Simulation summary

orthorhombic BaSi2O5, self-trapped electron by r2SCAN -> trapping energy 0.06 eV, level below conduction band 3.04 eV, distortion energy 2.98 eV
SnGeO4 in Cmmm, Sn vacancy, in the growth that favours it most by r²SCAN with HSE06 band edges -> formation energy with Fermi level in mid gap 7.57 eV
scrutinyite-type SnO2, S_O center by HSE06 (remark: further charges may be stable) -> transition level above valence band (+4/+2) 1.37 eV, transition level below conduction band (+4/+2) 1.76 eV, transition level above valence band (+2/0) 1.96 eV, transition level below conduction band (+2/0) 1.17 eV
orthorhombic Pd2Sr2Ge in Fdd2, (100) surface, top layer a half layer of Ge, then SrPd, SrPd, Ge and SrPd by r2SCAN -> tensile surface stress averaged over directions 0.8 N/m
C14 Be2Re, (10-11) surface, top layer a half layer of Re, then ReBe by r2SCAN -> work function 4.81 eV
BaAl2Te4 in P4/nbm, interstitial H by DD-RSH-CAM -> transition level above valence band (+1/-1) 1.74 eV, transition level below conduction band (+1/-1) 0.86 eV
monoclinic TaInSr2O6 in P2_1/c, self-trapped electron by r2SCAN -> trapping energy 0.45 eV, level below conduction band 1.46 eV, distortion energy 1.01 eV, hopping barrier 0.18 eV
Sr3Sn2O7 in Cmcm, (111) surface, ending in O over 2 Sr and, on the other side, ending in O over Sr by r2SCAN -> mean surface energy 1.19 J/m², filled surface states above valence top 0.35 eV, empty surface states below conduction bottom 0.64 eV, mean tensile surface stress averaged over directions 0.5 N/m